First-principles data

1. Mg$_{3}$PdCo$_{8}$ (P$\bar{4}$m2, #115): revPBE density of states within about 0.4 eV of the Fermi energy 1.113 states/eV per atom, near-E$_{F}$ spin polarization -63.30 %, largest local magnetic moment (spin contribution) 1.589 Bohr magnetons
2. InB$_{3}$N$_{3}$Sb (Pmm2, #25), at a pressure of 2 GPa: PBE+D3(BJ) a 2.637 Å, unit-cell parameter b 6.288 Å, c lattice constant 8.436 Å, calculated density 3.693 g/cm^3, ⟨d$_{NN}$⟩ 1.595 Å, distance from indium to the closest atom in its first coordination shell 2.248 Å